Simulation summary

r2SCAN gives NaLi$_4$NbO$_5$ (P$\bar{1}$) a calculated E$_{gap}$ of 4.31 eV. HSE06 predicts that Tl$_3$VO$_4$ (P6$_3$mc) has a calculated E$_{gap}$ of 2.75 eV. HSE06 predicts that CuRhTeSe$_3$ (P$\bar{1}$) has a calculated E$_{gap}$ of 0.00 eV. HSE06 predicts that CdCl2-type CdBr$_2$ (R$\bar{3}$m) has a calculated E$_{gap}$ of 3.94 eV. When CdBr2 (R-3m) is measured, the band gap is 4.47 eV. r2SCAN+rVV10 predicts that C$_2$H$_7$N (P2$_1$/c) has a calculated E$_{gap}$ of 5.39 eV. r2SCAN predicts that LaGdAu (I4mm) has a calculated E$_{gap}$ of 0.00 eV. PBEsol predicts that MgTa$_2$Ni$_9$ (P$\bar{3}$m1) has a calculated E$_{gap}$ of 0.00 eV. PBEsol gives LiCoSi (P4/nmm) a calculated E$_{gap}$ of 0.00 eV. HSE06 predicts that Cs$_2$ZrI$_6$ (Fm$\bar{3}$m) has a calculated E$_{gap}$ of 2.61 eV. r2SCAN+U predicts that MnGeO3 (Fddd) has a calculated E$_{gap}$ of 2.01 eV. r2SCAN predicts that EuPtAs (I4$_1$md) has a calculated E$_{gap}$ of 0.00 eV. HSEsol gives LiAlS$_2$ (P$\bar{4}$m2) a calculated E$_{gap}$ of 4.14 eV.